* a-InGaZnO4 model prepared by cooling at 270 K/ps, O atom (bonded to 2 In, 1 Ga and 1 Zn; 3.36 Å from the defect) at an O vacancy (charge 0; the missing O was bonded to 2 In and 2 Zn; nearest metals In at 1.4 Å, Zn at 2.0 Å, Zn at 2.0 Å, Zn at 3.3 Å and Ga at 3.3 Å): r2SCAN (remark: such values missed their lab check; a learned potential made the glass; the structure isn't a minimum in HSE06; includes a lasting rearrangement of the glass) nuclear quadrupole coupling constant C_Q of ¹⁷O 2.86 MHz, η (EFG) 0.51